Computed values

According to transition-state theory on ωB97M-V//r2SCAN+rVV10 with a CCSD(T) cluster correction, the reaction O-H* + BCl3 → O-BCl2* + HCl (first ligand exchange) on α-cristobalite SiO2(101) surface with a single-silanol density of 4.9 nm⁻² (cell cross-section 1.63 nm² parallel to the surface) (remark: r2SCAN+rVV10 missed its lab check on barriers; a lower path may exist; other bonds change too) has a lg(k/s⁻¹), adsorbed state → TS, at 100 °C of 6.9 and a lg(k/s⁻¹), adsorbed state → TS, at 200 °C of 8.0.